Calculated properties

## gas-phase TaBr5···SiH(CH3)3 adduct formed prior to ligand exchange to TaHBr4 and SiBr(CH3)3, singlet
ωB97X-D3(BJ) results
Si-Br internuclear distance for the bond formed in going from reactants to products: 3.72 Å
Si-Br MBO (bond formed on reaction): 0.00